Computed values

rhombohedral CoAlCrBSe6 [R3]
functional: r²SCAN+rVV10
formation energy: -0.55 eV/atom

rhombohedral CoHfS3 [R-3m]
functional: r²SCAN+rVV10
formation energy: -1.23 eV/atom